Computed values

With r²SCAN, we obtain for chalcopyrite BeSiAs$_2$ (at T = 300 K) a phonon thermal conductivity along the a axis of 120 W m-1 K-1, a LTC along the b-axis of 120 W m-1 K-1 and a lattice thermal conductivity along the c axis of 120 W m-1 K-1. With r2SCAN+U, we obtain for Al1 Mo1 O9 P2 (space group #130) (at T = 300 K) a lattice heat conductivity of 1.7 W m-1 K-1, a lattice thermal conductivity without isotope scattering of 1.7 W m-1 K-1, a lattice thermal conductivity at a grain size of 100 nm of 1.5 W m-1 K-1, a lattice thermal diffusivity of 0.82 mm²/s, a constant-volume heat capacity of 2.01 MJ/(m³ K) and a heat-capacity-weighted anharmonic linewidth-to-frequency ratio in percent of 6.0. Calculations on As4 Sr5 (space group #64) (at T = 300 K) with r2SCAN+rVV10 yield a lattice heat conductivity of 1.7 W m-1 K-1, a lattice thermal conductivity without isotope scattering of 1.7 W m-1 K-1, a lattice thermal conductivity at a grain size of 100 nm of 1.3 W m-1 K-1, a lattice thermal diffusivity of 1.2 mm²/s, a constant-volume heat capacity of 1.36 MJ/(m³ K) and a heat-capacity-weighted anharmonic linewidth-to-frequency ratio in percent of 1.9. With r²SCAN, we obtain for MgZnHfO4 (space group Imma) (at 300 K) a lattice heat conductivity of 12 W m-1 K-1, a lattice thermal conductivity without isotope scattering of 12 W m-1 K-1, a lattice thermal conductivity at a grain size of 100 nm of 6.0 W m-1 K-1, a lattice thermal diffusivity of 4.3 mm²/s, a constant-volume heat capacity of 2.76 MJ/(m³ K) and a heat-capacity-weighted anharmonic linewidth-to-frequency ratio in percent of 2.0. Calculations on B1 Be1 Li1 O3 (space group #2) (at T = 600 K) with r²SCAN yield a phonon thermal conductivity along the a axis of 11 W m-1 K-1, a LTC along the b-axis of 11 W m-1 K-1 and a lattice thermal conductivity along the c axis of 5.3 W m-1 K-1. Calculations on Cu1 O7 P2 Pd1 (space group #15) (at T = 300 K) with r²SCAN yield a lattice heat conductivity of 5.1 W m-1 K-1, a lattice thermal conductivity without isotope scattering of 5.1 W m-1 K-1, a lattice thermal conductivity at a grain size of 100 nm of 3.5 W m-1 K-1, a lattice thermal diffusivity of 2.3 mm²/s, a constant-volume heat capacity of 2.22 MJ/(m³ K) and a heat-capacity-weighted anharmonic linewidth-to-frequency ratio in percent of 1.6. With r²SCAN, we obtain for Cr3 In1 S8 Zn2 (space group #166) (at T = 600 K) a phonon thermal conductivity along the a axis of 5.5 W m-1 K-1, a LTC along the b-axis of 5.5 W m-1 K-1 and a lattice thermal conductivity along the c axis of 4.9 W m-1 K-1. With r2SCAN+rVV10, we obtain for K2 S7 Sb4 (space group #15) (at T = 300 K) a phonon thermal conductivity along the a axis of 0.70 W m-1 K-1, a LTC along the b-axis of 0.55 W m-1 K-1 and a lattice thermal conductivity along the c axis of 0.77 W m-1 K-1. With r²SCAN, we obtain for Ge1 Na2 O4 Yb1 (space group #121) (at T = 600 K) a phonon thermal conductivity along the a axis of 3.3 W m-1 K-1, a LTC along the b-axis of 3.3 W m-1 K-1 and a lattice thermal conductivity along the c axis of 2.1 W m-1 K-1. With r2SCAN+U, we obtain for Mg2 O8 V3 (space group #12) (at T = 300 K) a phonon thermal conductivity along the a axis of 5.7 W m-1 K-1, a LTC along the b-axis of 6.5 W m-1 K-1 and a lattice thermal conductivity along the c axis of 8.5 W m-1 K-1. With r²SCAN, we obtain for P1 Ru1 Se1 (space group #14) (at T = 300 K) a phonon thermal conductivity along the a axis of 27 W m-1 K-1, a LTC along the b-axis of 27 W m-1 K-1 and a lattice thermal conductivity along the c axis of 30 W m-1 K-1. With r²SCAN, we obtain for Al4 C1 N2 O1 (space group #121) (at T = 300 K) a phonon thermal conductivity along the a axis of 89 W m-1 K-1, a LTC along the b-axis of 89 W m-1 K-1 and a lattice thermal conductivity along the c axis of 89 W m-1 K-1.